Relaxed structures from a DFT study of interstitial H near the interface of SiO2 on 4H-SiC(11-20)

They can include metastable forms and reference structures, such as a clean host or a free molecule. Learned potentials proposed many of the starting structures, and made any amorphous part.

A periodic cell (C80H5O57Si106, net moment 1 μB), relaxed in r2SCAN:
248
Lattice="10.6618 0 0 0 10.0772 0 0.455 0.5969 26.1351" pbc="T T T"
C 8.103 2.12 0.52
Si 2.804 0.162 0.619
C 2.824 2.084 0.584
C 6.418 9.525 0.613
Si 8.119 0.217 0.711
Si 4.571 5.194 0.717
C 4.551 7.084 0.658
C 10.049 7.228 0.739
Si 6.343 7.63 0.66
Si 1.019 2.64 0.767
Si 6.33 2.73 0.766
C 0.933 4.537 0.776
C 6.337 4.602 0.811
Si 9.92 5.358 0.781
C 1.085 9.52 0.754
Si 1.174 7.675 0.886
Si 9.02 2.736 2.135
Si 0.126 0.178 2.223
Si 5.448 0.156 2.16
Si 3.697 2.675 2.184
C 3.684 4.558 2.238
C 7.269 7.114 2.219
Si 3.719 7.719 2.249
Si 9.046 7.777 2.232
C 3.674 9.623 2.194
C 9.014 9.665 2.227
C 5.462 2.044 2.255
C 0.119 2.062 2.261
C 9.027 4.627 2.265
Si 1.911 5.169 2.286
Si 7.249 5.23 2.304
C 1.982 7.039 2.37
Si 2.801 0.173 3.747
C 2.794 2.066 3.739
C 8.134 2.094 3.719
C 6.357 9.622 3.723
Si 8.128 0.201 3.757
Si 1.012 2.686 3.794
Si 6.351 2.688 3.781
C 1.017 4.568 3.817
C 6.349 4.578 3.809
Si 4.577 5.205 3.781
Si 9.91 5.219 3.804
C 4.611 7.105 3.774
C 9.915 7.121 3.782
Si 1.036 7.725 3.823
Si 6.379 7.738 3.763
C 1.027 9.615 3.763
Si 0.133 0.174 5.309
Si 5.465 0.172 5.284
C 0.129 2.065 5.326
C 5.464 2.065 5.314
Si 3.685 2.689 5.293
Si 9.017 2.699 5.292
C 3.688 4.579 5.317
C 9.019 4.586 5.33
Si 1.914 5.208 5.339
Si 7.242 5.213 5.333
C 1.922 7.104 5.348
C 7.253 7.11 5.309
Si 3.7 7.729 5.308
Si 9.024 7.739 5.316
C 3.689 9.618 5.292
C 9.013 9.631 5.3
Si 2.799 0.174 6.837
Si 8.128 0.178 6.842
C 2.796 2.068 6.835
C 8.127 2.072 6.838
C 4.585 7.106 6.842
Si 6.359 7.732 6.843
C 6.352 9.62 6.832
Si 1.019 2.692 6.864
Si 6.349 2.692 6.855
C 1.025 4.58 6.873
C 6.354 4.581 6.862
Si 4.578 5.21 6.858
Si 9.912 5.215 6.862
C 9.914 7.111 6.854
Si 1.028 7.732 6.87
C 1.021 9.621 6.851
C 5.458 2.065 8.393
C 10.79 2.07 8.408
Si 3.682 2.692 8.38
Si 9.014 2.695 8.388
C 3.691 4.58 8.397
C 9.025 4.583 8.393
Si 1.917 5.211 8.409
Si 7.25 5.21 8.391
C 1.918 7.108 8.402
C 7.251 7.107 8.382
Si 3.691 7.732 8.373
Si 9.025 7.734 8.39
C 3.684 9.619 8.378
C 9.015 9.623 8.383
Si 5.46 10.25 8.378
Si 10.792 10.254 8.394
C 2.787 2.061 9.908
C 8.125 2.067 9.929
Si 6.347 2.68 9.938
C 1.026 4.582 9.949
C 6.374 4.556 9.915
Si 4.595 5.206 9.948
Si 9.912 5.213 9.93
C 4.587 7.113 9.901
C 9.922 7.109 9.926
Si 1.031 7.734 9.937
Si 6.369 7.742 9.915
C 1.013 9.626 9.937
C 6.347 9.627 9.922
Si 2.79 10.247 9.921
Si 8.127 10.252 9.923
Si 1.013 2.695 9.956
Si 3.664 2.674 11.445
Si 3.696 7.728 11.435
C 5.446 2.069 11.489
C 10.774 2.086 11.52
Si 9.003 2.698 11.47
C 3.676 4.548 11.473
C 9.029 4.586 11.465
Si 1.922 5.211 11.487
Si 7.233 5.211 11.473
H 5.49 5.916 11.477
C 1.925 7.107 11.469
C 7.287 7.122 11.451
Si 9.058 7.743 11.468
C 3.676 9.612 11.464
C 9.009 9.628 11.462
Si 5.443 10.256 11.464
Si 10.784 10.264 11.483
C 2.735 2.036 12.93
C 4.646 7.051 12.914
C 8.087 2.05 13.004
Si 4.599 5.155 13.011
Si 9.945 5.234 12.982
C 9.953 7.118 13.015
Si 1.071 7.746 13.023
Si 6.39 7.755 12.971
C 0.997 9.623 13.021
C 6.306 9.64 13.002
Si 2.763 10.236 13.003
Si 8.087 10.232 12.997
Si 1.017 2.729 13.074
Si 6.332 2.682 13.053
C 1.076 4.626 13.063
C 6.384 4.555 13.055
Si 3.852 7.684 14.422
Si 3.565 2.596 14.456
Si 8.973 2.736 14.455
C 9.037 4.615 14.495
Si 7.286 5.301 14.52
C 2.071 7.208 14.546
C 7.262 7.163 14.516
Si 9.021 7.706 14.542
C 3.719 9.526 14.496
C 8.987 9.561 14.48
Si 10.696 10.222 14.525
C 5.354 2.04 14.583
C 10.717 2.04 14.6
C 3.72 4.5 14.607
Si 1.99 5.326 14.614
Si 5.448 10.225 14.598
H 8.494 9.94 15.383
H 2.868 2.08 15.649
O 0.96 5.057 15.845
O 4.757 7.261 15.752
O 3.059 9.475 15.824
O 5.474 2.7 15.892
O 6.431 5.018 15.885
Si 10.015 5.316 15.932
O 9.702 6.928 15.868
O 0.56 9.471 15.879
O 6.197 9.465 15.853
O 8.444 2.343 15.975
O 0.333 2.433 16.009
Si 4.984 4.29 16.007
Si 6.295 7.817 15.989
Si 1.778 8.407 15.975
Si 9.676 2.806 16.957
O 9.596 4.427 17.236
O 4.348 4.617 17.443
O 6.942 7.481 17.443
O 1.654 7.602 17.36
O 9.671 2.06 18.355
Si 7.168 8.118 18.93
Si 4.552 4.276 19.001
Si 1.732 7.786 18.96
O 8.612 8.868 18.981
O 3.312 8.026 19.223
O 5.861 9.055 19.156
O 3.999 2.808 19.297
O 6.121 4.315 19.363
O 0.636 8.915 19.365
O 3.708 10.425 19.62
O 1.4 6.465 19.845
Si 9.312 2.106 19.927
O 3.753 5.317 19.916
Si 4.408 9.018 19.861
Si 9.838 9.203 20.011
Si 3.298 1.737 20.25
O 7.76 2.44 20.17
O 7.199 7.077 20.159
O 1.706 1.987 20.251
O 9.69 0.655 20.48
O 10.166 3.204 20.744
Si 6.872 3.689 20.656
Si 2.466 5.699 20.808
Si 0.99 2.972 21.315
O 7.739 4.856 21.341
O 1.75 4.393 21.413
O 9.727 8.388 21.393
O 4.598 8.644 21.42
Si 7.176 6.341 21.6
O 3.713 1.771 21.809
O 5.795 3.243 21.752
O 3.015 6.612 22.035
O 5.656 6.349 22.171
Si 4.411 7.364 22.392
Si 4.996 2.201 22.671
O 8.111 6.993 22.747
O 1.013 2.291 22.794
Si 8.99 8.345 22.823
O 5.904 0.92 22.983
O 7.995 9.575 23.131
Si 7.195 0.661 23.921
O 8.079 2.026 23.926
O 4.417 7.892 23.914
O 4.535 2.896 24.042
O 10.043 3.774 24.048
O 10.136 8.276 23.97
Si 0.859 3.13 24.166
O 2.225 4.02 24.341
O 7.593 4.562 24.433
Si 8.645 3.304 24.744
Si 3.639 3.668 25.123
Si 3.965 8.354 25.381
Si 10.304 8.981 25.407
O 6.477 10.472 25.379
O 4.319 5.097 25.53
Si 7.768 5.798 25.501
O 7.449 7.422 25.464
O 0.971 9.957 25.526
O 3.873 9.993 25.48
O 9.151 10.117 25.525
O 0.759 2.452 25.638
H 6.015 2.886 25.738
O 9.378 5.655 25.678
O 2.475 7.746 25.704
H 1.915 5.53 26.041

A periodic cell (C80H5O57Si106, net moment 1 μB), relaxed in r2SCAN:
248
Lattice="10.6618 0 0 0 10.0772 0 0.455 0.5969 26.1351" pbc="T T T"
C 8.109 2.111 0.51
Si 2.812 0.152 0.609
C 2.827 2.075 0.575
C 6.425 9.516 0.608
Si 8.125 0.209 0.704
Si 4.577 5.186 0.709
C 4.558 7.074 0.652
C 10.057 7.218 0.732
Si 6.349 7.621 0.653
C 1.094 9.51 0.746
Si 1.023 2.629 0.752
Si 6.335 2.721 0.755
C 0.937 4.526 0.76
C 6.342 4.593 0.801
Si 9.925 5.349 0.769
Si 1.182 7.666 0.877
Si 9.024 2.725 2.122
Si 5.453 0.146 2.151
Si 0.131 0.167 2.212
C 5.465 2.034 2.243
C 0.123 2.051 2.245
Si 3.701 2.664 2.173
C 3.688 4.548 2.227
C 7.275 7.103 2.21
Si 3.724 7.708 2.241
Si 9.052 7.767 2.223
C 3.68 9.612 2.184
C 9.02 9.654 2.217
C 9.031 4.616 2.251
Si 1.915 5.157 2.271
Si 7.253 5.219 2.294
C 1.988 7.027 2.36
Si 2.805 0.162 3.737
Si 8.131 0.189 3.746
C 2.797 2.054 3.727
C 8.136 2.082 3.704
C 6.361 9.61 3.713
Si 1.015 2.674 3.778
Si 6.354 2.677 3.768
C 1.02 4.556 3.798
C 6.352 4.567 3.798
Si 4.581 5.194 3.77
Si 9.913 5.207 3.789
C 4.615 7.094 3.766
C 9.919 7.109 3.772
Si 1.04 7.713 3.812
Si 6.383 7.727 3.754
C 1.032 9.603 3.751
Si 0.137 0.16 5.296
Si 5.467 0.16 5.273
C 0.13 2.051 5.307
C 5.465 2.053 5.3
Si 3.687 2.677 5.281
Si 9.018 2.686 5.276
C 3.689 4.567 5.305
C 9.019 4.573 5.312
Si 1.915 5.196 5.319
Si 7.244 5.201 5.321
C 1.925 7.091 5.337
C 7.256 7.098 5.299
Si 3.703 7.717 5.3
Si 9.027 7.727 5.305
C 3.692 9.606 5.281
C 9.017 9.617 5.287
Si 2.801 0.16 6.827
Si 8.13 0.164 6.827
C 2.796 2.055 6.822
C 8.126 2.058 6.819
Si 1.018 2.677 6.844
Si 6.349 2.679 6.84
C 1.022 4.566 6.844
Si 4.579 5.198 6.845
Si 9.91 5.201 6.842
C 4.587 7.094 6.835
C 9.916 7.097 6.841
Si 6.361 7.72 6.833
C 1.024 9.606 6.837
C 6.354 9.608 6.819
C 6.352 4.568 6.851
Si 1.032 7.719 6.86
C 5.457 2.055 8.378
C 10.787 2.052 8.384
Si 3.68 2.678 8.367
Si 9.011 2.679 8.367
C 3.687 4.567 8.382
C 9.016 4.568 8.368
Si 1.912 5.196 8.373
Si 7.241 5.2 8.382
C 1.921 7.092 8.394
C 7.251 7.096 8.371
Si 3.696 7.717 8.371
Si 9.027 7.72 8.377
C 3.687 9.606 8.368
C 9.017 9.608 8.367
Si 5.462 10.239 8.365
Si 10.794 10.236 8.379
C 2.788 2.054 9.902
C 8.114 2.053 9.903
Si 1.01 2.674 9.927
Si 6.339 2.681 9.922
C 1.022 4.563 9.893
C 6.346 4.569 9.918
Si 4.576 5.2 9.926
Si 9.908 5.197 9.896
C 4.59 7.094 9.9
C 9.925 7.092 9.91
Si 1.036 7.715 9.934
Si 6.367 7.722 9.906
C 1.02 9.603 9.92
C 6.347 9.611 9.907
Si 2.795 10.236 9.912
Si 8.126 10.236 9.905
Si 3.667 2.684 11.439
Si 8.996 2.675 11.439
C 8.999 4.565 11.413
Si 1.921 5.195 11.418
Si 7.236 5.201 11.447
C 7.281 7.098 11.435
Si 3.705 7.712 11.433
C 9.011 9.605 11.443
Si 5.447 10.251 11.446
C 10.762 2.037 11.476
C 5.442 2.067 11.47
C 3.691 4.566 11.476
C 1.935 7.087 11.476
Si 9.057 7.722 11.451
C 3.681 9.605 11.454
Si 10.788 10.224 11.463
C 0.961 4.527 12.845
C 2.739 2.054 12.933
Si 9.903 5.212 12.915
C 4.647 7.058 12.915
Si 6.391 7.742 12.947
C 8.08 2.044 12.976
Si 0.994 2.68 13.011
Si 6.327 2.698 13.021
C 6.368 4.583 13.016
Si 4.577 5.179 13.045
C 9.964 7.094 12.996
C 1.016 9.598 13.017
C 6.318 9.63 12.974
Si 2.777 10.247 12.992
Si 8.094 10.222 12.974
Si 1.097 7.699 13.061
H 1.465 4.901 13.723
Si 8.969 2.73 14.422
C 9.036 4.607 14.446
Si 3.891 7.75 14.413
Si 3.563 2.641 14.471
Si 7.303 5.309 14.484
C 7.275 7.17 14.493
Si 9.036 7.697 14.513
C 3.752 9.583 14.485
C 9.004 9.551 14.455
Si 10.701 10.231 14.498
C 10.71 2.041 14.557
C 5.364 2.055 14.554
Si 5.481 10.248 14.562
C 3.804 4.529 14.68
C 2.123 7.281 14.651
H 8.512 9.928 15.359
Si 2.436 5.639 15.539
H 2.884 2.12 15.671
O 4.798 7.324 15.748
O 0.945 5.019 15.757
O 9.719 6.921 15.838
O 6.245 9.505 15.82
O 3.112 9.615 15.823
O 8.451 2.331 15.944
O 5.59 2.656 15.872
O 6.53 5.009 15.892
Si 10.015 5.307 15.875
O 0.58 9.569 15.888
O 0.337 2.428 15.969
Si 5.118 4.233 16.018
Si 6.342 7.859 15.972
Si 1.834 8.559 15.999
Si 9.683 2.798 16.921
O 9.601 4.42 17.184
O 6.989 7.526 17.428
O 1.683 7.75 17.384
O 4.476 4.549 17.453
O 9.67 2.064 18.329
Si 7.218 8.134 18.927
Si 4.62 4.253 19.02
Si 1.783 7.835 18.988
O 8.667 8.88 18.986
O 3.374 8.01 19.248
O 5.912 9.072 19.169
O 4.1 2.773 19.315
O 6.176 4.343 19.413
O 0.701 8.959 19.431
O 3.717 10.408 19.638
O 1.433 6.482 19.817
Si 9.338 2.12 19.906
O 3.76 5.286 19.884
Si 4.461 9.022 19.875
Si 9.88 9.226 20.029
O 7.246 7.076 20.145
O 1.754 2.028 20.224
O 7.79 2.439 20.186
Si 3.337 1.735 20.254
O 9.728 0.681 20.482
O 10.201 3.23 20.696
Si 6.918 3.69 20.693
Si 2.492 5.708 20.784
Si 1.016 2.996 21.29
O 1.76 4.422 21.411
O 7.792 4.857 21.367
O 9.748 8.403 21.401
O 4.657 8.656 21.435
Si 7.213 6.343 21.59
O 3.734 1.775 21.816
O 5.834 3.244 21.782
O 3.053 6.624 22.001
O 5.687 6.343 22.15
Si 4.449 7.362 22.384
Si 5.019 2.198 22.68
O 8.13 6.999 22.747
O 1.021 2.303 22.764
Si 9.008 8.349 22.826
O 5.916 0.908 22.983
O 8.011 9.575 23.13
Si 7.208 0.655 23.919
O 8.089 2.022 23.918
O 4.439 7.871 23.913
O 4.549 2.885 24.049
O 10.051 3.77 24.036
O 10.153 8.269 23.97
Si 0.868 3.127 24.146
O 2.236 4.013 24.326
O 7.599 4.555 24.424
Si 8.654 3.3 24.736
Si 3.645 3.661 25.119
Si 3.975 8.342 25.374
Si 10.313 8.975 25.405
O 6.486 10.467 25.375
O 4.323 5.092 25.522
Si 7.773 5.791 25.492
O 7.454 7.415 25.455
O 0.98 9.949 25.519
O 3.882 9.982 25.47
O 9.159 10.11 25.518
O 0.769 2.443 25.617
H 6.022 2.878 25.727
O 9.383 5.649 25.666
O 2.484 7.737 25.694
H 1.917 5.521 26.024

A periodic cell (C80H5O57Si106, charge -1), relaxed in r2SCAN:
248
Lattice="10.6618 0 0 0 10.0772 0 0.455 0.5969 26.1351" pbc="T T T"
C 8.108 2.111 0.512
Si 2.812 0.15 0.609
C 2.824 2.074 0.576
C 6.425 9.516 0.617
Si 8.125 0.209 0.711
Si 1.02 2.627 0.75
Si 4.577 5.185 0.711
C 4.557 7.074 0.652
C 10.057 7.219 0.735
Si 6.348 7.621 0.658
C 1.094 9.51 0.747
Si 6.334 2.722 0.757
C 0.936 4.525 0.759
C 6.342 4.595 0.802
Si 9.925 5.349 0.772
Si 1.183 7.665 0.879
Si 9.023 2.725 2.125
Si 5.453 0.145 2.157
Si 0.132 0.166 2.215
C 0.121 2.05 2.242
C 5.464 2.034 2.242
Si 3.699 2.663 2.175
C 3.688 4.547 2.226
C 7.276 7.103 2.212
Si 3.724 7.707 2.243
Si 9.052 7.766 2.228
C 3.679 9.612 2.183
C 9.021 9.653 2.22
C 9.03 4.616 2.251
Si 1.915 5.156 2.272
Si 7.253 5.219 2.296
C 1.988 7.026 2.36
Si 2.804 0.161 3.739
Si 8.131 0.189 3.75
C 2.795 2.053 3.725
C 8.134 2.082 3.703
C 6.361 9.61 3.713
Si 1.014 2.673 3.778
Si 6.352 2.676 3.77
C 1.019 4.555 3.795
C 6.351 4.566 3.796
Si 4.58 5.193 3.772
Si 9.913 5.206 3.791
C 4.615 7.093 3.764
C 9.919 7.108 3.772
Si 1.04 7.712 3.815
Si 6.383 7.726 3.757
C 1.032 9.602 3.75
Si 0.136 0.159 5.298
Si 5.466 0.159 5.276
C 0.128 2.05 5.303
C 5.463 2.052 5.297
Si 3.685 2.676 5.283
Si 9.017 2.685 5.278
C 3.689 4.566 5.302
C 9.019 4.572 5.309
Si 1.914 5.194 5.32
Si 7.243 5.2 5.323
C 1.925 7.091 5.336
C 7.256 7.097 5.297
Si 3.702 7.716 5.303
Si 9.027 7.726 5.309
C 3.691 9.605 5.279
C 9.016 9.617 5.285
Si 2.8 0.159 6.83
Si 8.129 0.163 6.83
C 2.795 2.054 6.818
C 8.124 2.057 6.814
Si 1.017 2.676 6.846
Si 6.347 2.678 6.842
C 1.022 4.565 6.839
C 6.352 4.567 6.845
Si 4.578 5.197 6.848
Si 9.909 5.2 6.844
C 4.586 7.092 6.833
C 9.916 7.096 6.839
Si 6.361 7.719 6.837
C 1.023 9.605 6.834
C 6.353 9.607 6.816
Si 1.032 7.718 6.866
C 5.455 2.054 8.371
C 10.786 2.051 8.378
Si 3.678 2.678 8.37
Si 9.01 2.679 8.368
C 3.687 4.566 8.377
C 9.015 4.567 8.362
Si 1.912 5.195 8.376
Si 7.24 5.199 8.383
C 1.92 7.092 8.393
C 7.25 7.095 8.367
Si 3.695 7.715 8.378
Si 9.026 7.718 8.381
C 3.685 9.604 8.365
C 9.015 9.606 8.363
Si 5.46 10.237 8.367
Si 10.793 10.235 8.382
C 2.786 2.051 9.894
C 8.112 2.052 9.896
Si 1.009 2.675 9.929
Si 6.337 2.68 9.921
C 1.022 4.564 9.884
C 6.345 4.567 9.908
Si 4.574 5.198 9.932
Si 9.91 5.195 9.896
C 4.588 7.092 9.899
C 9.923 7.091 9.907
Si 1.035 7.714 9.945
Si 6.364 7.72 9.909
C 1.018 9.602 9.914
C 6.345 9.609 9.9
Si 2.793 10.234 9.916
Si 8.123 10.234 9.906
Si 3.663 2.685 11.441
Si 8.999 2.678 11.435
C 9.003 4.565 11.403
Si 1.921 5.197 11.419
Si 7.237 5.199 11.443
C 7.275 7.096 11.429
Si 3.699 7.704 11.446
C 3.677 9.6 11.45
C 9.01 9.603 11.434
Si 5.441 10.248 11.444
C 10.763 2.04 11.469
C 5.439 2.063 11.456
C 3.687 4.563 11.466
C 1.93 7.087 11.478
Si 9.054 7.719 11.456
Si 10.788 10.226 11.464
C 0.971 4.534 12.839
C 2.741 2.049 12.927
Si 9.912 5.211 12.915
C 4.631 7.046 12.922
Si 6.37 7.735 12.944
C 8.079 2.04 12.96
Si 1.003 2.694 13.012
Si 6.324 2.696 13.011
C 6.366 4.581 12.989
C 9.961 7.094 12.994
C 1.01 9.602 13.005
C 6.315 9.622 12.96
Si 2.777 10.243 12.999
Si 8.087 10.22 12.965
Si 4.563 5.158 13.065
Si 1.105 7.694 13.097
H 1.484 4.915 13.716
Si 8.961 2.737 14.409
C 9.007 4.606 14.42
Si 3.851 7.714 14.433
C 8.998 9.553 14.442
C 5.382 2.029 14.535
C 10.703 2.055 14.543
Si 3.584 2.656 14.458
Si 7.292 5.308 14.454
C 7.265 7.169 14.478
Si 9.024 7.698 14.505
C 3.757 9.567 14.484
Si 10.692 10.247 14.475
Si 5.48 10.234 14.554
C 3.834 4.504 14.668
C 2.091 7.292 14.685
H 8.506 9.934 15.344
O 0.867 5.019 15.594
H 2.911 2.103 15.651
O 5.628 2.63 15.845
Si 9.983 5.31 15.841
O 9.669 6.925 15.843
O 4.801 7.317 15.75
O 6.253 9.495 15.813
O 3.123 9.63 15.825
O 8.454 2.328 15.933
O 6.548 4.999 15.869
Si 2.405 5.633 15.861
O 0.579 9.625 15.87
O 0.337 2.418 15.961
Si 5.137 4.208 15.982
Si 6.337 7.848 15.962
Si 1.822 8.595 15.984
Si 9.686 2.804 16.903
O 9.593 4.422 17.167
O 6.992 7.527 17.428
O 1.613 7.896 17.418
O 4.596 4.469 17.462
O 9.664 2.07 18.319
Si 7.235 8.129 18.921
Si 4.654 4.244 19.023
Si 1.787 7.867 18.997
O 8.689 8.871 18.992
O 5.932 9.072 19.183
O 3.389 8 19.254
O 4.177 2.756 19.364
O 6.189 4.394 19.485
O 0.734 8.991 19.527
O 3.719 10.398 19.657
O 1.43 6.504 19.814
Si 9.338 2.129 19.892
O 3.747 5.265 19.86
Si 4.474 9.015 19.873
Si 9.887 9.237 20.046
O 1.781 2.052 20.217
O 7.793 2.452 20.197
O 7.268 7.077 20.154
Si 3.359 1.733 20.264
O 9.714 0.694 20.488
O 10.21 3.235 20.68
Si 6.934 3.699 20.73
Si 2.493 5.714 20.756
Si 1.024 3.012 21.274
O 1.752 4.442 21.411
O 7.817 4.857 21.411
O 9.73 8.414 21.417
O 4.672 8.652 21.438
Si 7.223 6.343 21.595
O 3.736 1.77 21.835
O 5.862 3.236 21.826
O 3.065 6.617 21.984
O 5.695 6.338 22.152
Si 4.454 7.355 22.376
Si 5.02 2.191 22.694
O 1.022 2.316 22.752
O 8.123 7.001 22.768
Si 9 8.349 22.839
O 5.907 0.895 23.002
O 8.006 9.574 23.152
Si 7.203 0.655 23.932
O 8.085 2.021 23.925
O 4.433 7.862 23.91
O 10.048 3.769 24.038
O 10.15 8.267 23.979
O 4.545 2.874 24.065
Si 0.869 3.131 24.138
O 2.236 4.017 24.327
O 7.598 4.555 24.43
Si 8.653 3.3 24.739
Si 3.641 3.661 25.123
Si 3.974 8.338 25.371
Si 10.312 8.976 25.411
O 6.483 10.472 25.389
O 4.322 5.091 25.524
Si 7.773 5.793 25.493
O 7.454 7.417 25.46
O 0.979 9.949 25.52
O 3.879 9.979 25.469
O 9.159 10.111 25.526
O 0.772 2.443 25.609
H 6.023 2.883 25.727
O 9.384 5.653 25.666
O 2.482 7.736 25.694
H 1.914 5.52 26.023

A periodic cell (C80H5O57Si106, charge +1), relaxed in r2SCAN:
248
Lattice="10.6618 0 0 0 10.0772 0 0.455 0.5969 26.1351" pbc="T T T"
C 8.111 2.114 0.508
Si 2.812 0.159 0.607
C 2.832 2.08 0.573
C 4.559 7.079 0.647
Si 6.35 7.624 0.646
C 6.427 9.519 0.6
Si 8.127 0.213 0.697
Si 4.579 5.189 0.703
C 10.058 7.223 0.73
C 1.095 9.516 0.746
Si 1.028 2.636 0.754
Si 6.338 2.724 0.752
C 0.94 4.532 0.765
C 6.344 4.596 0.8
Si 9.929 5.354 0.768
Si 1.183 7.671 0.875
Si 5.454 0.151 2.145
Si 9.028 2.731 2.119
Si 0.132 0.173 2.209
C 5.469 2.039 2.244
C 0.126 2.057 2.249
Si 3.705 2.67 2.17
C 3.691 4.553 2.227
C 7.276 7.108 2.209
Si 3.725 7.714 2.236
Si 9.052 7.772 2.218
C 3.681 9.618 2.184
C 9.02 9.659 2.216
C 9.034 4.621 2.254
Si 1.918 5.164 2.272
Si 7.255 5.224 2.291
C 1.989 7.034 2.361
Si 2.807 0.168 3.733
Si 8.133 0.196 3.742
C 2.8 2.06 3.729
C 8.14 2.089 3.708
Si 6.384 7.733 3.749
C 6.362 9.617 3.713
Si 1.019 2.681 3.778
Si 6.357 2.683 3.766
C 1.022 4.562 3.807
C 6.355 4.573 3.801
Si 4.583 5.2 3.767
Si 9.916 5.214 3.79
C 4.616 7.1 3.767
C 9.92 7.115 3.773
Si 1.041 7.72 3.808
C 1.033 9.61 3.754
Si 0.138 0.169 5.292
Si 5.469 0.167 5.269
C 0.134 2.059 5.315
C 5.469 2.06 5.305
Si 3.69 2.683 5.277
Si 9.022 2.694 5.275
C 3.692 4.574 5.308
C 9.023 4.58 5.32
Si 1.918 5.203 5.323
Si 7.247 5.208 5.32
C 1.926 7.099 5.339
C 7.256 7.105 5.301
Si 3.704 7.724 5.296
Si 9.027 7.735 5.3
C 3.694 9.613 5.284
C 9.018 9.625 5.289
Si 2.803 0.167 6.822
Si 8.131 0.173 6.823
C 2.801 2.062 6.827
C 8.131 2.067 6.827
Si 1.023 2.686 6.847
Si 6.353 2.686 6.839
Si 4.583 5.205 6.841
Si 9.913 5.209 6.846
C 4.587 7.1 6.84
C 9.916 7.106 6.845
Si 6.361 7.728 6.829
C 1.024 9.616 6.842
C 6.355 9.616 6.823
C 1.027 4.574 6.863
C 6.357 4.575 6.857
Si 1.03 7.728 6.852
C 5.463 2.062 8.387
C 10.793 2.066 8.398
Si 3.686 2.683 8.363
Si 9.016 2.689 8.37
C 3.693 4.573 8.387
C 9.024 4.578 8.384
Si 1.919 5.204 8.39
Si 7.247 5.207 8.383
C 1.921 7.101 8.394
C 7.248 7.103 8.376
Si 3.696 7.724 8.368
Si 9.023 7.73 8.368
C 3.688 9.611 8.373
C 9.016 9.618 8.372
Si 5.464 10.245 8.363
Si 10.793 10.25 8.372
C 2.793 2.057 9.904
C 8.123 2.064 9.918
Si 1.018 2.689 9.936
Si 6.346 2.684 9.926
C 1.032 4.577 9.939
C 6.361 4.573 9.93
Si 4.586 5.197 9.919
Si 9.916 5.205 9.909
C 4.584 7.093 9.911
C 9.919 7.103 9.913
Si 1.027 7.733 9.905
Si 6.36 7.727 9.902
C 1.015 9.622 9.925
C 6.346 9.616 9.914
Si 2.796 10.242 9.906
Si 8.122 10.249 9.901
Si 3.673 2.674 11.434
C 9.036 4.575 11.45
C 7.266 7.099 11.438
Si 3.711 7.717 11.434
Si 9.021 7.737 11.425
C 9.006 9.621 11.447
C 5.449 2.065 11.482
C 10.777 2.082 11.507
Si 9.003 2.688 11.452
C 3.698 4.563 11.467
Si 1.929 5.199 11.469
Si 7.255 5.2 11.456
C 1.915 7.107 11.469
C 3.683 9.598 11.458
Si 5.451 10.251 11.45
Si 10.777 10.269 11.451
C 2.742 2.02 12.925
C 4.649 7.033 12.945
Si 0.919 7.786 12.895
C 8.091 2.047 12.994
Si 6.338 2.684 13.036
C 1.083 4.616 13.048
C 6.386 4.569 13.022
Si 4.606 5.144 13.011
Si 9.942 5.211 12.964
C 9.901 7.099 12.991
Si 6.397 7.738 12.957
C 0.992 9.622 13.01
C 6.313 9.626 12.989
Si 2.78 10.22 12.989
Si 8.09 10.23 12.981
Si 1.022 2.713 13.057
H 2.515 7.446 13.556
Si 8.976 2.733 14.445
Si 3.579 2.574 14.451
C 9.046 4.613 14.482
Si 7.293 5.294 14.502
C 7.267 7.158 14.512
Si 4 7.681 14.511
Si 9.014 7.707 14.536
C 3.748 9.505 14.5
C 8.992 9.559 14.468
Si 10.689 10.235 14.512
C 5.37 2.032 14.57
C 10.723 2.045 14.585
C 3.738 4.478 14.6
Si 2.008 5.262 14.592
C 2.12 7.183 14.557
Si 5.483 10.223 14.588
H 8.5 9.941 15.372
H 2.882 2.065 15.647
O 0.981 5.091 15.83
O 9.729 6.934 15.838
O 4.823 7.258 15.849
O 3.098 9.502 15.834
O 6.235 9.469 15.846
O 5.483 2.675 15.887
O 6.446 4.993 15.862
Si 10.026 5.318 15.919
O 0.58 9.494 15.86
O 8.456 2.342 15.966
O 0.344 2.448 15.987
Si 5.004 4.263 16.014
Si 6.374 7.829 16.021
Si 1.812 8.472 15.987
Si 9.687 2.807 16.953
O 9.614 4.431 17.218
O 1.68 7.595 17.312
O 4.37 4.605 17.439
O 7.045 7.481 17.444
O 9.682 2.059 18.343
Si 1.765 7.77 18.934
Si 7.218 8.117 18.947
Si 4.584 4.265 19.004
O 8.649 8.883 18.991
O 5.89 9.031 19.123
O 3.343 8.032 19.164
O 3.994 2.814 19.291
O 6.158 4.277 19.342
O 0.666 8.894 19.331
O 3.755 10.425 19.592
O 1.446 6.442 19.803
Si 4.438 9.01 19.834
Si 9.345 2.102 19.927
O 3.811 5.335 19.905
Si 9.884 9.202 20.014
Si 3.318 1.722 20.241
O 1.724 1.953 20.242
O 7.792 2.418 20.183
O 7.238 7.068 20.161
O 9.754 0.657 20.472
O 10.202 3.212 20.718
Si 6.896 3.668 20.655
Si 2.507 5.688 20.789
Si 1.022 2.96 21.299
O 7.757 4.841 21.335
O 1.803 4.37 21.376
O 9.77 8.383 21.39
O 4.618 8.628 21.389
Si 7.203 6.328 21.604
O 5.803 3.232 21.737
O 3.731 1.75 21.798
O 3.035 6.609 22.015
O 5.681 6.349 22.169
Si 4.432 7.359 22.379
Si 5.011 2.188 22.663
O 8.147 6.981 22.739
O 1.029 2.29 22.78
Si 9.018 8.338 22.816
O 5.923 0.908 22.969
O 8.017 9.566 23.113
Si 7.214 0.649 23.908
O 8.093 2.018 23.914
O 4.427 7.897 23.897
O 4.546 2.886 24.03
O 10.053 3.769 24.034
O 10.16 8.269 23.964
Si 0.869 3.127 24.154
O 2.235 4.016 24.329
O 7.601 4.556 24.422
Si 8.655 3.299 24.73
Si 3.65 3.662 25.11
Si 3.973 8.352 25.368
Si 10.316 8.978 25.399
O 6.489 10.462 25.364
O 4.328 5.092 25.518
Si 7.777 5.791 25.489
O 7.457 7.416 25.452
O 0.981 9.955 25.52
O 3.884 9.991 25.471
O 9.16 10.11 25.513
O 0.767 2.448 25.627
H 6.021 2.876 25.727
O 9.386 5.649 25.667
O 2.485 7.742 25.693
H 1.923 5.526 26.03
